Simulation summary

## La2(CN2)3(21-1) [C2/c]
DFT-r2SCAN results
surface energy: 0.52 J m-2

## h-yttrium indium oxide(11-20)
DFT-r2SCAN results
r2SCAN molecular adsorption energy of H2: -0.14 eV

## Na3Pd(100) [Fm-3m]
DFT-r2SCAN results
surface energy: 0.39 J m-2

## Ti2GaN [P63/mmc]
the RPA on formation and cohesion (on r²SCAN's orbitals) results
RPA cohesive energy: 5.39 eV per atom

## Cu2In2SeS3 [C2], (110) surface
DFT-r2SCAN results
surface energy: 0.48 J m-2

## Ce3NpO8 [R-3m]
DFT-r2SCAN results
K0: 197 GPa

## Nd3Cu4Ge4 [Immm]
DFT-PBEsol results
shear modulus: 64 GPa
Young's modulus: 159 GPa

## HgIn2Te [R-3m]
r²SCAN+rVV10 results
average volume per atom: 28.3 Å³ per atom

## hafnium monosilicide (HfSi) [Cmcm]
DFT-r2SCAN results
crystal elongation from the Wulff construction: 1.14
flatness of the crystal's equilibrium form: 1.03
largest {hkl} Wulff area fraction: 72 %
weighted surface energy of the Wulff shape: 1.692 J m-2
energy of formation of a 5 nm nanocrystal: -0.614 eV per atom
equilibrium morphology sphericity: 0.89

## Pd2CuAl4 [R-3m]
r²SCAN+rVV10 results
shear modulus: 47 GPa
Young's modulus: 127 GPa

## TbRh2Si2 [I4/mmm], (001) surface
DFT-r2SCAN results
surface energy: 1.68 J m-2

## Nb3TeBr3Cl4(01-12) [P3m1]
r²SCAN+rVV10 results
remark: may be polar
surface energy: 0.31 J m-2

## ScW15Rh48 [Fmm2]
DFT-r2SCAN results
E_form: -0.31 eV per atom

## cubic strontium titanate [Pm-3m]
r²SCAN+rVV10, averaged at 300 K results
average hole effective mass: 1.82 m_e

## Hf2TcGa2 [Pbam]
DFT-r2SCAN results
K0: 154 GPa

## orthorhombic perovskite CaVO3
DFT-PBEsol results
average volume per atom: 10.4 Å³ per atom

## Hf3OsCu2 [P-3m1]
DFT-PBEsol results
K0: 168 GPa

## SrCu [P63/mmc]
r²SCAN+rVV10 results
crystal elongation from the Wulff construction: 1
flatness of the crystal's equilibrium form: 1.82
largest {hkl} Wulff area fraction: 37 %
weighted surface energy of the Wulff shape: 0.61 J m-2
energy of formation of a 5 nm nanocrystal: 0.104 eV per atom
equilibrium morphology sphericity: 0.90

## SrRh3Zn2 [P6/mmm]
r²SCAN+rVV10 results
magnetic moment per atom: 0.00 μ_B/atom

## Pb3TiO5 [P21]
DFT-r2SCAN results
r2SCAN electronic dielectric constant: 5.29

## Ta2Nb5W5 [C2/m]
DFT-r2SCAN results
E_form: -0.04 eV per atom

## Ho2SnI2 [R-3m]
DFT-HSE06 results
remark: 4f levels left out
calculated direct band gap: 0.83 eV

## ZrCoSiH [P4/nmm]
DFT-r2SCAN results
magnetic moment per atom: 0.00 μ_B/atom

## KYTe2 [R-3m], neutral Te vacancy
r²SCAN+rVV10 results
net moment change per monovacancy (ΔM_vac): 0.00 Bohr magnetons